Simulation summary

| crystal | space group | functional | theoretical band-gap energy [eV] |
|---|---|---|---|
| Ca3Zn2 | No. 136 | DFT-r2SCAN | 0.00 |